First-principles data

Calculations on an ordered monolayer of the amine C10H6F17N (R-NH2 → RNH2*, R = 1H,1H,2H,2H-perfluorodecyl) on bare GaN(10-10) (2.43 molecules per nm², 2 per cell) with optB88-vdW on rev-vdW-DF2 geometries (remark: this kind of calculation missed its lab check; such changes were mostly too negative; protons moved, so the layer isn't quite the equation's product) yield a work function shift relative to the uncoated surface, from the vacuum potential step in the absence of band bending of 0.11 eV.
With r²SCAN+rVV10 on rev-vdW-DF2 geometries, we obtain for an ordered monolayer of the phosphonic acid C4H11O3P (R-PO(OH)2 → RPO3* + H2, R = butyl) on unmodified aluminum (111) (4.84 molecules per nm², 1 per cell) (remark: this kind of calculation missed its lab check; such changes were mostly too negative; a thicker slab binds a little more weakly; the molecules pull a cation off the surface, and may etch it) a ΔWF upon coating of -1.92 eV.
With rev-vdW-DF2, we obtain for an ordered monolayer of the thiol C6H5F9S (R-SH → RS* + H*, R = 1H,1H,2H,2H-perfluorohexyl, H* on a surface anion) on bare rutile SnO₂(110) (3.11 molecules per nm², 2 per cell) (remark: this kind of calculation missed its lab check; sensitive to the slab's thickness; such changes were mostly too negative) a work function shift relative to the uncoated surface, from the vacuum potential step in the absence of band bending of 0.06 eV.
Calculations on an ordered monolayer of the sulfonic acid C8H18O3S (R-SO3H → RSO3* + H*, R = octyl, H* on a surface anion) on pristine AlN(10-10) (3.24 molecules per nm², 1 per cell) with rev-vdW-DF2 (remark: this kind of calculation missed its lab check; such changes were mostly too negative) yield a work function shift relative to the uncoated surface, from the vacuum potential step in the absence of band bending of -0.75 eV.
With optB88-vdW on rev-vdW-DF2 geometries, we obtain for an ordered monolayer of the carboxylic acid C8H8O2 (R-COOH → RCOO* + H*, R = benzyl, H* on a surface anion) on clean wurtzite ZnO(10-10) (2.39 molecules per nm², 2 per cell) (remark: this kind of calculation missed its lab check; such changes were mostly too negative) a work function shift relative to the uncoated surface, from the vacuum potential step in the absence of band bending of -1.14 eV.
With rev-vdW-DF2, we obtain for an ordered monolayer of the carboxylic acid C19H38O2 (R-COOH → RCOO* + ½ H2, R = octadecyl) on unmodified rhenium (0001) (4.36 molecules per nm², 2 per cell) (remark: this kind of calculation missed its lab check; such changes were mostly too negative) a ΔWF upon coating of -1.70 eV.
With r²SCAN+rVV10 on rev-vdW-DF2 geometries, we obtain for an ordered monolayer of the carboxylic acid C13H26O2 (R-COOH → RCOO* + ½ H2, R = dodecyl) on bare Ir(111) (3.93 molecules per nm², 1 per cell) (remark: this kind of calculation missed its lab check; such changes were mostly too negative) a ΔWF upon coating of -1.97 eV.
With BEEF-vdW on rev-vdW-DF2 geometries, we obtain for an ordered monolayer of the carboxylic acid C8H8O2 (R-COOH → RCOO* + H*, R = benzyl, H* on a surface anion) on bare Cu2O(111) (4.84 molecules per nm², 3 per cell) (remark: this kind of calculation missed its lab check; such changes were mostly too negative; a non-stoichiometric surface may be more stable; not every molecule is bonded to the surface; protons moved, so the layer isn't quite the equation's product; includes a rearrangement of the surface) a work function shift relative to the uncoated surface, from the vacuum potential step in the absence of band bending of -1.12 eV.